DFT results

1. tungsten molybdenum rhenium selenide (W2MoReSe8), 2D form: DFT (PBEsol) formation enthalpy -0.48 eV atom⁻¹